First-principles data

| compound | case | functional | remark | E(substitutional Re) − E(most stable Re state there) [eV] | relative energy of the substitutional Re–vacancy pair on Ru sites, referenced to the most stable Re state there [eV] |
|---|---|---|---|---|---|
| Re interface diffusion at the Ru(0001) ∥ TiN(111) CSL interface (Ti termination) | matched at 16:13 surface cells, rotated by 13.9°, TiN strained by 0.3% and 0.3% | RPBE | the same calculation in r2SCAN missed its lab check; an idealized interface | 0.00 | 1.60 |